DFT results

- reaction HCOF(g) → FCO(g) + H(g): ωB97M-V//ωB97X-D3(BJ) (remark: not checked against measurements) bond dissociation energy at 0 K 4.31 eV
- gas-phase dissociation HfMe(OMe) → Hf(OMe) + CH3: CCSD(T)//ωB97X-D3(BJ) (remark: not checked against measurements) bond dissociation energy at 0 K 2.93 eV
- gas-phase dissociation SiF3(OEt) → SiF3 + OEt: PBE0-D3(BJ)//ωB97X-D3(BJ) (remark: not checked against measurements; a structure keeps a stray imaginary mode) bond dissociation energy at 0 K 5.08 eV
- the gas-phase dissociation IrCl(PF3) → IrCl + PF3: B2GP-PLYP-D3(BJ)//ωB97X-D3(BJ) (remark: not checked against measurements) bond dissociation energy at 0 K 2.54 eV
- reaction SiH2FI(g) → SiH2F(g) + I(g): PBE0-D3(BJ)//ωB97X-D3(BJ) (remark: not checked against measurements) bond dissociation energy at 0 K 3.26 eV
- reaction MoCl5(NCO)(g) → MoCl4(NCO)(g) + Cl(g): ωB97M-V//ωB97X-D3(BJ) (remark: not checked against measurements; far from the other functionals) bond dissociation energy at 0 K 1.02 eV
- bond scission in a free Zr(NH2) molecule yielding Zr and NH2: CCSD(T)//ωB97X-D3(BJ) (remark: not checked against measurements; a ground state's spin is unsure; an atom's spin-orbit lowering may be too small) bond dissociation energy at 0 K 4.03 eV
- gas-phase dissociation Ge(NHMe)(NEtMe) → Ge(NEtMe) + NHMe: B2GP-PLYP-D3(BJ)//ωB97X-D3(BJ) (remark: not checked against measurements) bond dissociation energy at 0 K 3.30 eV
- the gas-phase dissociation Mo(C4H6)(CO) → Mo(C4H6) + CO, ligand: butadiene: B2GP-PLYP-D3(BJ)//ωB97X-D3(BJ) (remark: not checked against measurements; a ground state's spin is unsure) bond dissociation energy at 0 K 2.39 eV
- reaction ReOF3(g) → ReOF2(g) + F(g): ωB97M-V//ωB97X-D3(BJ) (remark: not checked against measurements) bond dissociation energy at 0 K 4.03 eV
- gas-phase dissociation FeCpH(CO)2 → FeH(CO)2 + Cp: PBE0-D3(BJ)//ωB97X-D3(BJ) (remark: not checked against measurements; the double hybrid and the other functionals disagree; a ground state's spin is unsure) bond dissociation energy at 0 K 3.91 eV
- gas-phase dissociation 1-C6H12 → CH3CH2CH2CHCHCH2 + H, parent molecule: 1-hexene: PBE0-D3(BJ)//ωB97X-D3(BJ) (remark: not checked against measurements) bond dissociation energy at 0 K 3.37 eV
- gas-phase dissociation ZnEt(vinyl) → Zn(vinyl) + C2H5: PBE0-D3(BJ)//ωB97X-D3(BJ) (remark: not checked against measurements) bond dissociation energy at 0 K 2.77 eV
- gas-phase GeO(OH) fragmentation yielding GeO and OH: PBE0-D3(BJ)//ωB97X-D3(BJ) (remark: not checked against measurements) bond dissociation energy at 0 K 1.75 eV
- reaction CHBr(g) → CH(g) + Br(g): PBE0-D3(BJ)//ωB97X-D3(BJ) (remark: not checked against measurements; a ground state's spin is unsure) bond dissociation energy at 0 K 3.45 eV
- the gas-phase dissociation Mo(NtBu)H → MoH + NtBu: ωB97M-V//ωB97X-D3(BJ) (remark: not checked against measurements; unsure, as CCSD(T) disagrees) bond dissociation energy at 0 K 3.98 eV
- gas-phase dissociation WO2(OH)(OtBu) → WO2(OH) + OtBu: ωB97M-V//ωB97X-D3(BJ) (remark: not checked against measurements) bond dissociation energy at 0 K 4.79 eV
- gas-phase dissociation InH2(OMe) → InH2 + OCH3: B2GP-PLYP-D3(BJ)//ωB97X-D3(BJ) (remark: not checked against measurements) bond dissociation energy at 0 K 3.38 eV
- reaction CHCl2I(g) → CCl2I(g) + H(g): r2SCAN-D4//ωB97X-D3(BJ) (remark: not checked against measurements) bond dissociation energy at 0 K 3.65 eV
- gas-phase dissociation RhCp(CO)(NCMe) → Rh(CO)(NCMe) + Cp, NCMe: acetonitrile: ωB97M-V//ωB97X-D3(BJ) (remark: not checked against measurements) bond dissociation energy at 0 K 2.88 eV
- gas-phase dissociation SiH2Et → SiHEt + H: r2SCAN-D4//ωB97X-D3(BJ) (remark: not checked against measurements) bond dissociation energy at 0 K 3.09 eV
- gas-phase dissociation Hf(NMe2)2(OiPr) → Hf(NMe2)(OiPr) + NMe2: ωB97M-V//ωB97X-D3(BJ) (remark: not checked against measurements) bond dissociation energy at 0 K 3.64 eV
- the gas-phase dissociation GeBr3 → GeBr2 + Br: B2GP-PLYP-D3(BJ)//ωB97X-D3(BJ) (remark: not checked against measurements) bond dissociation energy at 0 K 1.50 eV
- gas-phase dissociation ZrF2(NMe2)2 → ZrF2(NMe2) + NMe2: ωB97M-V//ωB97X-D3(BJ) (remark: not checked against measurements) bond dissociation energy at 0 K 3.74 eV
- reaction C2H3Cl(g) → C2H3(g) + Cl(g), parent molecule: chloroethylene: ωB97M-V//ωB97X-D3(BJ) (remark: not checked against measurements) bond dissociation energy at 0 K 4.07 eV
- gas-phase dissociation In(CH2SiMe3)Cl2 → InCl2 + CH2SiMe3: PBE0-D3(BJ)//ωB97X-D3(BJ) (remark: not checked against measurements) bond dissociation energy at 0 K 2.66 eV
- reaction MoCl2(CO)(g) → MoCl(CO)(g) + Cl(g): ωB97M-V//ωB97X-D3(BJ) (remark: not checked against measurements; a ground state's spin is unsure) bond dissociation energy at 0 K 3.59 eV
- gas-phase dissociation SnMe3(NSi2H6) → SnMe3 + NSi2H6: r2SCAN-D4//ωB97X-D3(BJ) (remark: not checked against measurements) bond dissociation energy at 0 K 3.48 eV
- gas-phase dissociation GaMe(Me-amd) → GaMe + Me-amd, Me-amd: N,N'-dimethylacetamidinato: PBE0-D3(BJ)//ωB97X-D3(BJ) (remark: not checked against measurements) bond dissociation energy at 0 K 2.28 eV
- gas-phase dissociation SiMe3(CH2Ph) → SiMe3 + CH2Ph: ωB97M-V//ωB97X-D3(BJ) (remark: not checked against measurements) bond dissociation energy at 0 K 3.54 eV
- the gas-phase dissociation SnH3 → SnH2 + H: B2GP-PLYP-D3(BJ)//ωB97X-D3(BJ) (remark: not checked against measurements) bond dissociation energy at 0 K 1.94 eV
- gas-phase dissociation BH(NMe2) → B(NMe2) + H: r2SCAN-D4//ωB97X-D3(BJ) (remark: not checked against measurements) bond dissociation energy at 0 K 3.27 eV